Calculations on Mg$_{3}$RhCu$_{2}$ (space group P4/mmm) with PET-OMAD-S (machine-learned potential) (remark: without LO-TO splitting) yield a highest Γ-point phonon frequency of 317 1/cm.
Calculations on ordered Sc$_{0.5}$In$_{0.25}$Ga$_{0.25}$N (space group R3m) (+2.4% uniaxial strain along [0001]) with PET-OMAD-S (machine-learned potential) yield a cell volume per atom of 11 Å³/atom.
Calculations on ordered Cs$_{0.5}$K$_{0.5}$HI$_{2}$ (space group I422) with LDA yield a cell volume per atom of 35 Å³/atom.
With rev-vdW-DF2, we obtain for LaPdPb$_{2}$Si (space group I4mm) an E$_{form}$ of -0.3 eV atom⁻¹.